Computed values

We ran r2SCAN on Ba₃HfF₁₀ (space group Cmcm, orthorhombic) and found that its elastic constant (C44) is 29.0 GPa, its elastic constant (C55) is 26.0 GPa and its elastic constant (C66) is 30.0 GPa. When LaY₆Sc₂ (space group P6̄2m, hexagonal) is calculated with r2SCAN, the resistivity times mean free path along worst axis is 50.3 ×10⁻¹⁶ Ω m² and the spin polarisation of current is 20 %. We ran r2SCAN+rVV10 shifted to the HSE06 gap on Cs₃Er₂NpS₆ (space group C2/m, monoclinic) and found that its refractive index at long wavelengths is 2.23, its electronic permittivity is 4.97, its refractive index at 589 nm is 2.44, its birefringence at long wavelengths is 0.148, its birefringence at 589 nm is 0.294 and its onset of direct absorption at 1 per μm is 1.89 eV. We ran r2SCAN shifted to the HSE06 gap on Pb3ZrTi2O9 (space group Pmm2) and found that its onset of direct absorption at 1 per μm is 4.13 eV, its computed onset above band gap is 0.74 eV, its onset of direct absorption at 10 per μm is 4.62 eV, its direct absorption at 589 nm is 0.00 per μm and its efficiency of an ideal solar cell 0.5 μm thick by direct absorption is 0.0 %. When Sr₃Pt₂Ge₂ (space group Immm, orthorhombic) is calculated with r2SCAN, the permittivity at 633 nm (ε1) is -0.18 and the permittivity at 633 nm (ε2) is 13. When Mn(AsF6)2 (space group P-1) is calculated with r2SCAN+U+rVV10, the shear modulus is 14.9 GPa, the Young's modulus is 37.3 GPa, the Poisson ratio is 0.25, the density is 3.91 g/cm³, the hydrostatic bulk modulus is 24.4 GPa and the universal anisotropy index is 0.80. When Cs₃TiF₈ (space group Cmcm, orthorhombic) is calculated with r2SCAN, the volume is 21.5 Å³ per atom. When Fe₃OF₇ (space group Cc, monoclinic) is calculated with HSE06, the computed band gap is 4.01 eV. We ran r2SCAN on RuCu₄Zn₅ (space group Pmmm, orthorhombic) and found that its formation energy is -0.08 eV per atom. We ran r2SCAN on Ti₅Ru₄In (space group P4/mmm, tetragonal) and found that its electrons per atom (filled shells, Ti 3d) is 2.8, its band centre from the Fermi level (filled shells, Ti 3d) is -2.58 eV, its electrons per atom (filled shells, Ru 4d) is 7.4, its band centre from the Fermi level (filled shells, Ru 4d) is -3.17 eV, its electrons per atom (filled shells, In 5s) is 1.1 and its band centre from the Fermi level (filled shells, In 5s) is -6.64 eV. We ran r2SCAN+rVV10 on Sr2Rh3CuBi4 (space group P-4m2) and found that its width of hyperbolic range is 0.00 eV and its mean interband ε2 from 800 to 2500 nm is 29. When Cs₂AgCuBr₄ (space group Fddd, orthorhombic) is calculated with r2SCAN+rVV10 shifted to the HSE06 gap, the refractive index at 589 nm (along a) is 1.84, the refractive index at 589 nm (along b) is 1.83 and the refractive index at 589 nm (along c) is 1.82. When Na₂LiGaI₄ (space group P2/m, monoclinic) is calculated with r2SCAN+rVV10, the distance to the next valence band is 1.14 eV. We ran r2SCAN on Ce₂SnH₂ (space group I4/mmm, tetragonal) and found that its field gradient Vzz (Sn) is 6.74 ×10²¹ V/m², its field gradient's asymmetry (Sn) is 0.00, its field gradient Vzz (H) is -0.15 ×10²¹ V/m², its field gradient's asymmetry (H) is 0.00, its quadrupole coupling size (H) is 0.010 MHz and its highest NQR line (H) is 0.008 MHz. When RbCoFe₂Br₈ (space group P1, triclinic) is calculated with r2SCAN+U+rVV10 shifted to the HSE06 gap, the computed onset above band gap is 0.22 eV, the onset of direct absorption at 10 per μm is 2.73 eV, the direct absorption at 589 nm is 0.00 per μm and the efficiency of an ideal solar cell 0.5 μm thick by direct absorption is 18.0 %. When KNaTeO₄ (space group P2₁/m, monoclinic) is calculated with r2SCAN, the volume is 18.3 Å³ per atom.